Sc4CuC2Sb in P-6m2, Pb at the Sb position, site fraction 1/4 by optB88-vdW (remark: doubtful: it includes the strain energy of another functional's geometry) → energy of substitution 0.64 eV
Ti2AgAl3 in C2/m, Au at the Ag position, site fraction 1/6 by r2SCAN-L (remark: doubtful: it includes the strain energy of another functional's geometry) → energy of substitution -0.77 eV
Ca3YAl8 in P3m1, Sc at the Ca position (next to 12 Al and 4 Ca), site fraction 1/9 by r2SCAN → energy of substitution -0.25 eV
ZrIn2Al in I4/mmm, Ga at the Al position, site fraction 1/9 by PBEsol → energy of substitution -0.23 eV
tetragonal zircon BiVO4 in I41/amd, Re substituting for V, 1 in 6 by PBEsol → energy of substitution 5.00 eV
Rb3NaW2O8 in P-3m1, S at the O position (2-fold site), site fraction 1/24 by HSE06 (remark: doubtful: it includes the strain energy of another functional's geometry) → energy of substitution 2.30 eV
Sc2PbHfO6 in R3, Mg at the Sc position (site 2 of 2), site fraction 1/8 by PBEsol → energy of substitution 3.93 eV
In3AlAs4 in R-3m, Sn at the In position (site 2 of 2), site fraction 1/12 by SevenNet-l3i5 (machine-learned potential) → energy of substitution 0.02 eV